Simulation summary

Crystal	System	Functional	Centre-to-ligand Pd–Br distance [angstrom]	Br–Pd–Br interatomic angle [°]
gaseous PdBr2	name: palladium dibromide	ωB97X-D3(BJ)	2.293	93